First-principles data

SiMe3Cl adsorbed on bare α-MoO3(010) (adsorbed as the whole molecule, 0.77 per square nanometre) was studied in r²SCAN+rVV10 (remark: not checked against measurements; at best metastable, as a reacted form is lower in r2SCAN+rVV10), where its adsorbate binding energy Eb (more negative = stronger binding) equals -0.35 eV.
Within ωB97M-V//r²SCAN+rVV10, neopentane adsorbed on hydroxylated α-Al2O3(0001), with 15.3 bridging OH per nm² (adsorbed as the whole molecule, 0.73 per square nanometre) (remark: not checked against measurements) is found to have an adsorbate binding energy Eb (more negative = stronger binding) of -0.42 eV.
Within HSE06-D3//r²SCAN+rVV10, MeSO3H adsorbed on Si(100)-(2×1), with one OH and one H on each dimer, and every OH on the same side of the row (adsorbed as the whole molecule, 0.85 per square nanometre) (remark: not checked against measurements; at best metastable, as a reacted form is lower in r2SCAN+rVV10) is found to have an adsorbate binding energy Eb (more negative = stronger binding) of -0.95 eV.
Within RPA+rSE@PBEsol//r²SCAN+rVV10, H2O(ads) on Si0.5Ge0.5(100)-(2×1)-H, with two H per dimer, one on each atom (adsorbed as the whole molecule, 0.82 per square nanometre) (remark: not checked against measurements; one random arrangement of the alloy) is found to have an adsorbate binding energy Eb (more negative = stronger binding) of -0.26 eV.
H2O adsorbed on (110)-oriented molybdenum after prior adsorption of 2.3 C₅H₅ groups per nm² (slab area 1.75 × 10⁻¹⁴ cm² per cell) was studied in optB88-vdW//rev-vdW-DF2 (remark: the same calculation in rev-vdW-DF2 missed its lab check on clean surfaces), where its adsorption energy ΔE_ads (exothermic negative) equals -0.62 eV.
the ZrCl4 adsorption complex on an amorphous SiO2 surface carrying Si-CH3 groups (4.1 groups/nm²) (adsorbed as the whole molecule, 0.69 per square nanometre) was studied in HSE06-D3//r²SCAN+rVV10 (remark: not checked against measurements; one small patch, and a learned potential made the glass; at best metastable, as a reacted form is lower in r2SCAN+rVV10), where its adsorbate binding energy Eb (more negative = stronger binding) equals -1.07 eV.
BCl3/GaN(10-10), clean surface (adsorbed as the whole molecule, 1.01 per square nanometre) was studied in RPBE-D3//r²SCAN+rVV10 (remark: not checked against measurements; at best metastable, as a reacted form is lower in r2SCAN+rVV10), where its adsorbate binding energy Eb (more negative = stronger binding) equals -0.46 eV.
Within rev-vdW-DF2//r²SCAN+rVV10, MgCp2 adsorbed on fluorinated β-Ga2O3(010), with 2.9 terminal F and 8.7 bridging F per nm² (adsorbed as the whole molecule, 0.73 per square nanometre) (remark: not checked against measurements; partly dissociated, with a bond stretched by over 18%; the surface is metastable, as it has a lower form; a bond of the surface opens) is found to have an adsorbate binding energy Eb (more negative = stronger binding) of -3.03 eV.